ωB97M-V/SMD//B3LYP-D4 gives the third transition state in the aqueous oxidation of the Si-Si bond of SiF-Si at a corner of a ten-atom cage cut from silicon and capped with H, as on a (111) face (a cluster model of silicon) by HO2⁻ (3 further explicit waters, etchant at 1 mol/L, multistep oxidation; at this point: Si-O forms, O-O breaks and H transfer) an intrinsic atomic orbital charge on the central Si of 1.12 e and an intrinsic atomic orbital charge on the leaving Si of -0.22 e.
ωB97M-V/SMD//B3LYP-D4 predicts that the second transition state in the aqueous cleavage of the Si-Si bond of Si(SiH3)(OH)2-SiH3 (a cluster model of silicon) by water (helped by HF) (3 further explicit waters, etchant at 1 mol/L, direct path with no adduct; at this point: 2 H transfers) has an intrinsic atomic orbital charge on the central Si of 1.51 e and an intrinsic atomic orbital charge on the leaving Si of -0.02 e.
ωB97M-V/SMD//B3LYP-D4 gives the third intermediate in the aqueous cleavage of the Si-Ge bond of SiF3-GeH3 (a cluster model of SiGe) by OH⁻ (3 further explicit waters, etchant at 1 mol/L, associative path; at this point: with the bond broken and a new group on the center) an intrinsic atomic orbital charge on the central Si of 2.12 e, an intrinsic atomic orbital charge on the leaving Ge of -0.39 e and a Si-O Wiberg bond order (new bond) of 0.90.
ωB97M-V/SMD//B3LYP-D4 predicts that the second intermediate in the aqueous cleavage of the Si-Si bond of Si(SiH3)2(OH)-SiH3 (a cluster model of silicon) by HF2⁻ (4 further explicit waters, etchant at 1 mol/L, associative path; at this point: with the bond broken and a new group on the center) has an intrinsic atomic orbital charge on the central Si of 1.10 e, an intrinsic atomic orbital charge on the leaving Si of -0.23 e and a Si-F Wiberg bond order (new bond) of 0.57.
ωB97M-V/SMD//B3LYP-D4 gives the third intermediate in the aqueous cleavage of the Si-Si bond of SiH2(OH)-Si(OH)3 (a cluster model of silicon) by HF2⁻ (3 further explicit waters, etchant at 1 mol/L, associative path; at this point: with the bond broken and a new group on the center) an intrinsic atomic orbital charge on the central Si of 1.46 e and an intrinsic atomic orbital charge on the leaving Si of 0.81 e.
ωB97M-V/SMD//B3LYP-D4 predicts that intermediate 2 of the aqueous Si(GeH3)F2-GeH3 + HF reaction (Si-Ge bond breaking, cluster model of SiGe) (3 further explicit waters, etchant at 1 mol/L, associative path; at this point: with the bond broken and a new group on the center) has an intrinsic atomic orbital charge on the central Si of 1.69 e and an intrinsic atomic orbital charge on the leaving Ge of -0.36 e.
ωB97M-V/SMD//B3LYP-D4 predicts that the second transition state for Si–Ge bond cleavage in SiH2(GeH3)-GeH3 (SiGe cluster model) by HCl in aqueous solution (3 further explicit waters, etchant at 1 mol/L, its parts already together, direct path with no adduct; at this point: H transfer) has an intrinsic atomic orbital charge on the central Si of 0.63 e and an intrinsic atomic orbital charge on the leaving Ge of -0.23 e.
ωB97M-V/SMD//B3LYP-D4 predicts that the third transition state in the aqueous cleavage of the Si-C bond of Si(OH)3-CH2SiH3 (a cluster model of SiC or SiCO) by acid hydrolysis with H3O⁺ (3 further explicit waters, etchant at 1 mol/L, dissociative path; at this point: H transfer) has an intrinsic atomic orbital charge on the central Si of 1.90 e and an intrinsic atomic orbital charge on the leaving C of -0.89 e.
ωB97M-V/SMD//B3LYP-D4 predicts that the third transition state in the aqueous cleavage of the Si-H bond of Si(AsH2)(SiH3)(OH)-H (a cluster model of silicon with arsenic) by OH⁻ (3 further explicit waters, etchant at 1 mol/L, associative path; at this point: H transfer) has an intrinsic atomic orbital charge on the central Si of 1.17 e and an intrinsic atomic orbital charge on the leaving H of -0.49 e.
ωB97M-V/SMD//B3LYP-D4 gives the second intermediate in the aqueous cleavage of the Si-Sn bond of Si(OH)3-SnH3 (a cluster model of SiGeSn) by water (3 further explicit waters, in pure water, associative path; at this point: with the bond broken and a new group on the center) an intrinsic atomic orbital charge on the central Si of 1.96 e and an intrinsic atomic orbital charge on the leaving Sn of -0.18 e.
ωB97M-V/SMD//B3LYP-D4 gives the second intermediate in the aqueous cleavage of the Si-Ge bond of Si(OSiH3)3-GeH3 (a cluster model of SiGe under its native oxide) by HF (3 further explicit waters, etchant at 1 mol/L, associative path; at this point: with the bond broken and a new group on the center) (remark: a structure keeps a stray imaginary mode) an intrinsic atomic orbital charge on the central Si of 2.00 e, an intrinsic atomic orbital charge on the leaving Ge of -0.29 e and a Si-F Wiberg bond order (new bond) of 0.63.
ωB97M-V/SMD//B3LYP-D4 gives the intermediate in the aqueous cleavage of the Si-Si bond of SiH(OH)-SiH2 in the ring SiH(OH)(SiH2)4 (a cluster model of amorphous silicon) by OH⁻ (3 further explicit waters, etchant at 1 mol/L, direct path with no adduct; at this point: with the bond broken and a new group on the center) an intrinsic atomic orbital charge on the central Si of 1.22 e and an intrinsic atomic orbital charge on the leaving Si of -0.35 e.
ωB97M-V/SMD//B3LYP-D4 predicts that the reaction intermediate for cleavage of the Si–Ge bond in SiH2(GeH3)-GeH3 (SiGe cluster model) by HCl in aqueous solution (3 further explicit waters, etchant at 1 mol/L, its parts already together, direct path with no adduct; at this point: with the bond broken and a new group on the center) has an intrinsic atomic orbital charge on the central Si of 0.63 e, an intrinsic atomic orbital charge on the leaving Ge of -0.28 e and a Si-Cl Wiberg bond order (new bond) of 0.81.
ωB97M-V/SMD//B3LYP-D4 gives the third transition state in the aqueous cleavage of the Si-Si bond of Si(SiH3)F2-SiH3 (a cluster model of silicon) by F⁻ with NH4⁺ (3 further explicit waters, etchant at 1 mol/L, its parts already together, associative path; at this point: 2 H transfers) an intrinsic atomic orbital charge on the central Si of 1.66 e and an intrinsic atomic orbital charge on the leaving Si of -0.17 e.
ωB97M-V/SMD//B3LYP-D4 predicts that the third transition state in the aqueous cleavage of the Si-Si bond of Si(OH)-Si across the dimer of a nine-atom cage cut from Si(100) and capped with H (a cluster model of silicon) by HF (3 further explicit waters, etchant at 1 mol/L, associative path; at this point: 2 H transfers) has an intrinsic atomic orbital charge on the central Si of 1.15 e and an intrinsic atomic orbital charge on the leaving Si of -0.23 e.
ωB97M-V/SMD//B3LYP-D4 predicts that the third transition state in the aqueous cleavage of the Si-N bond of Si(NHSiH3)2F-NHSiH3 (a cluster model of silicon nitride) by HF with acetic acid (3 further explicit waters, etchant at 1 mol/L, its parts already together, associative path; at this point: Si-N breaks) has an intrinsic atomic orbital charge on the central Si of 1.95 e and an intrinsic atomic orbital charge on the leaving N of -1.03 e.
ωB97M-V/SMD//B3LYP-D4 predicts that the third transition state in the aqueous cleavage of the Si-Sb bond of SiH2(OH)-SbH2 (a cluster model of antimony-doped silicon) by HF (3 further explicit waters, etchant at 1 mol/L, associative path; at this point: H transfer) has an intrinsic atomic orbital charge on the central Si of 1.45 e and an intrinsic atomic orbital charge on the leaving Sb of -0.31 e.
ωB97M-V/SMD//B3LYP-D4 predicts that the fourth transition state in the aqueous cleavage of the Si-Ge bond of Si(GeH3)2(OH)-GeH3 (a cluster model of SiGe) by water (3 further explicit waters, in pure water, associative path; at this point: H transfer) has an intrinsic atomic orbital charge on the central Si of 1.11 e and an intrinsic atomic orbital charge on the leaving Ge of -0.18 e.
ωB97M-V/SMD//B3LYP-D4 predicts that the second intermediate (Int2) for OH⁻ attack on SiHF2-GeH3 (a cluster representing SiGe) leading to Si–Ge bond rupture in water (3 further explicit waters, etchant at 1 mol/L, associative path; at this point: with the bond broken and a new group on the center) has an intrinsic atomic orbital charge on the central Si of 1.79 e, an intrinsic atomic orbital charge on the leaving Ge of -0.40 e and a Si-O Wiberg bond order (new bond) of 0.88.
ωB97M-V/SMD//B3LYP-D4 predicts that the second intermediate in the aqueous cleavage of the Si-H bond of SiH(SiH3)2-H (a cluster model of silicon) by OH⁻ (3 further explicit waters, etchant at 1 mol/L, associative path; at this point: with the bond broken and a new group on the center) has an intrinsic atomic orbital charge on the central Si of 0.70 e, an intrinsic atomic orbital charge on the leaving H of -0.51 e and a Si-O Wiberg bond order (new bond) of 0.79.
ωB97M-V/SMD//B3LYP-D4 predicts that the third transition state (TS3) on the pathway in which HF2⁻ attacks SiH3-SnH3 (a cluster representing SiGeSn) in water and cleaves its Si–Sn bond (3 further explicit waters, etchant at 1 mol/L, associative path; at this point: Si-F forms and H transfer) has an intrinsic atomic orbital charge on the central Si of 1.08 e, an intrinsic atomic orbital charge on the leaving Sn of -0.15 e and a Si-F Wiberg bond order (forming bond) of 0.17.
ωB97M-V/SMD//B3LYP-D4 predicts that the third intermediate in the aqueous cleavage of the Si-Ge bond of Si(GeH3)(OH)2-GeH3 (a cluster model of SiGe) by H2F3⁻ (3 further explicit waters, etchant at 1 mol/L, associative path; at this point: with the bond broken and a new group on the center) has an intrinsic atomic orbital charge on the central Si of 1.61 e, an intrinsic atomic orbital charge on the leaving Ge of -0.33 e and a Si-F Wiberg bond order (new bond) of 0.60.
ωB97M-V/SMD//B3LYP-D4 predicts that the third transition state in the aqueous cleavage of the Si-Ge bond of SiH(SiH3)2-GeH3 (a cluster model of SiGe) by F⁻ (3 further explicit waters, etchant at 1 mol/L, associative path; at this point: Si-O forms and H transfer) has an intrinsic atomic orbital charge on the central Si of 0.74 e, an intrinsic atomic orbital charge on the leaving Ge of -0.12 e and a Si-O Wiberg bond order (forming bond) of 0.39.
ωB97M-V/SMD//B3LYP-D4 gives the second intermediate in the aqueous cleavage of the Si-Ge bond of Si(GeH3)(OH)2-GeH3 (a cluster model of SiGe) by OH⁻ with N(CH3)4⁺ (3 further explicit waters, etchant at 1 mol/L, its parts already together, associative path; at this point: with the bond broken and a new group on the center) an intrinsic atomic orbital charge on the central Si of 1.56 e and an intrinsic atomic orbital charge on the leaving Ge of -0.38 e.
ωB97M-V/SMD//B3LYP-D4 gives the second intermediate in the aqueous cleavage of the Si-H bond of Si(AsH2)(SiH3)(OH)-H (a cluster model of silicon with arsenic) by F⁻ (3 further explicit waters, etchant at 1 mol/L, associative path; at this point: with the bond broken and a new group on the center) an intrinsic atomic orbital charge on the central Si of 1.21 e, an intrinsic atomic orbital charge on the leaving H of -0.45 e and a Si-F Wiberg bond order (new bond) of 0.57.
ωB97M-V/SMD//B3LYP-D4 predicts that the third transition state in the aqueous cleavage of the Si-Si bond of SiH(SiH3)2-SiH3 (a cluster model of silicon) by F⁻ with NH4⁺ (3 further explicit waters, etchant at 1 mol/L, its parts already together, associative path; at this point: H transfer) has an intrinsic atomic orbital charge on the central Si of 0.68 e and an intrinsic atomic orbital charge on the leaving Si of -0.14 e.
ωB97M-V/SMD//B3LYP-D4 predicts that the third transition state in the aqueous cleavage of the Si-Si bond of SiH2(OH)-Si(OH)3 (a cluster model of silicon) by HF (3 further explicit waters, etchant at 1 mol/L, associative path; at this point: 3 H transfers) has an intrinsic atomic orbital charge on the central Si of 1.42 e and an intrinsic atomic orbital charge on the leaving Si of 1.09 e.
ωB97M-V/SMD//B3LYP-D4 gives the fourth transition state in the aqueous cleavage of the Si-Si bond of SiH2-SiH2 in the ring SiH2(SiH2)3 (a cluster model of amorphous silicon) by F⁻ (3 further explicit waters, etchant at 1 mol/L, associative path; at this point: H transfer) an intrinsic atomic orbital charge on the central Si of 0.89 e and an intrinsic atomic orbital charge on the leaving Si of -0.13 e.
ωB97M-V/SMD//B3LYP-D4 gives the third transition state in the aqueous cleavage of the Si-Ge bond of SiH(OH)2-GeH3 (a cluster model of SiGe) by HF (3 further explicit waters, etchant at 1 mol/L, associative path; at this point: H transfer) an intrinsic atomic orbital charge on the central Si of 1.75 e and an intrinsic atomic orbital charge on the leaving Ge of -0.22 e.
ωB97M-V/SMD//B3LYP-D4 predicts that the third transition state in the aqueous cleavage of the Si-Si bond of Si(SiH3)(OH)2-SiH3 (a cluster model of silicon) by NH2O⁻ (3 further explicit waters, etchant at 1 mol/L, associative path; at this point: H transfer) has an intrinsic atomic orbital charge on the central Si of 1.50 e and an intrinsic atomic orbital charge on the leaving Si of -0.06 e.
ωB97M-V/SMD//B3LYP-D4 predicts that the second intermediate in the aqueous cleavage of the Si-Si bond of SiH(OH)-SiH2 in the ring SiH(OH)(SiH2)4 (a cluster model of amorphous silicon) by HF (3 further explicit waters, etchant at 1 mol/L, associative path; at this point: with the bond broken and a new group on the center) has an intrinsic atomic orbital charge on the central Si of 1.26 e, an intrinsic atomic orbital charge on the leaving Si of -0.30 e and a Si-F Wiberg bond order (new bond) of 0.58.
ωB97M-V/SMD//B3LYP-D4 predicts that the second intermediate (Int2) for OH⁻ attack on SiH2(OH)-SnH3 (a cluster representing SiGeSn) leading to Si–Sn bond rupture in water (3 further explicit waters, etchant at 1 mol/L, associative path; at this point: with the bond broken and a new group on the center) has an intrinsic atomic orbital charge on the central Si of 1.39 e and an intrinsic atomic orbital charge on the leaving Sn of -0.11 e.